r2SCAN, of the electrons alone, at long wavelengths gives cubic pyrochlore calcium pyroniobate a linear birefringence of 0.000 and an optical index n of 2.257. In experiments on Ca2Nb2O7 (phase not stated), the refractive index is 1.97 (single crystal, least principal value).
Boltzmann equation in r2SCAN predicts that CuBeGaSe<sub>3</sub> (space group Cm, monoclinic) has an off-diagonal share of the lattice thermal conductivity at 300 K from r2SCAN Boltzmann transport of 0.66 %, a κ<sub>ph</sub> anisotropy ratio (max/min, 300 K, r2SCAN-BTE) of 1.33, a smallest principal value of the lattice thermal conductivity tensor at 300 K from the Boltzmann transport equation with r²SCAN of 9.16 W m⁻¹ K⁻¹, a mean phonon Γ/ω at 300 K (r2SCAN BTE) of 1.25 % and a r²SCAN-calculated mean κ<sub>ph</sub> at 300 K of 10.59 W m⁻¹ K⁻¹.
DFT (r2SCAN) predicts that YZrSn (space group P4/nmm, tetragonal) (remark: the magnetic order is undecided) has a largest atomic magnetic moment of 0.12 Bohr magnetons, a magnetisation μ<sub>0M</sub> of 0.02 T, a magnitude of the spin polarisation of the Fermi-level density of states of 20 % and an energy change from FM to the most stable non-FM ordering of 1 meV per magnetic atom.
hybrid DFT (HSE06) predicts that CaHgCd2Se4 (space group I-42m) has a theoretical smallest direct band-gap energy E<sub>g</sub>,dir of 1.84 eV.
r2SCAN+rVV10 predicts that a (021) slab of Au<sub>3</sub>AsSe<sub>4</sub> (space group Pmn2<sub>1</sub>, orthorhombic) has an E<sub>surf</sub> of 0.27 J m-2.
DFT (r2SCAN) gives a (20-25) slab of Li<sub>3</sub>MgZn (space group R3m, rhombohedral) an E<sub>surf</sub> of 0.65 J m-2.
r2SCAN, with independent particles predicts that Sc<sub>8</sub>RuAg<sub>2</sub> (space group C2/m, monoclinic) has an extinction coefficient κ of the film at a wavelength of 248 nm of 1.82 and a Re(ñ) of the film at 248 nm of 1.35.
HSE06 with spin-orbit coupling predicts that RbZn4P3 (space group P4/mmm) has an electron density-of-states effective mass on the n side of 0.57 m_e and a theoretical smallest vertical gap relative to the band gap E<sub>g</sub> of 0.00 eV.